First-principles data

Ir4AgCu (space group Amm2, orthorhombic), +2.4% uniaxial strain along [010] by HSE06 hybrid DFT => average volume per atom 14 A^3/atom